Formula & System & Theory & Remark & Lattice thermal conductivity at room temperature for a defect concentration of 1 × 10¹⁷ cm⁻³ [W/m-K] & Lattice thermal conductivity at room temperature for a defect concentration of 1 × 10¹⁸ cm⁻³ [W/m-K] & Lattice thermal conductivity at room temperature for a defect concentration of 1 × 10¹⁹ cm⁻³ [W/m-K] & κ_latt(300 K) at a defect concentration of 1×10²⁰ cm⁻³ [W/m-K] & κL at room temperature with 1 × 10²¹ defects/cm³ [W/m-K] \\
\hline
3C-carborundum & Be_C center, net charge +4, off-centre Be in the optimised geometry, akin to an interstitial with an adjacent vacancy, scattering by mobile carriers omitted & r2SCAN + T-matrix and Boltzmann transport & this method missed its lab check on dopants that give free carriers; the defect's scattering is probably a little low; may not be converged in the phonon mesh & 503 & 490 & 405 & 231 & 103 \\